Computed values

Task: estimate the GGA-PBEsol result for the ordered Ta₀.₅Nb₀.₅N(100) surface (Imm2, no. 44) (5.9 Å thin film).
Answer: WF 4.26 eV